Simulation summary

monoclinic CeWO$_{4}$ (space group C2/c); PBEsol+SOC; net magnetic moment μ: 0.1 μB per atom
orthorhombic LaCu$_{2}$BiO$_{2}$Se$_{2}$ (space group Cmm2), using the LaCu$_{2}$BiO$_{2}$Te$_{2}$ cell parameters; hybrid DFT (HSE06); calculated bandgap energy: 1.2 eV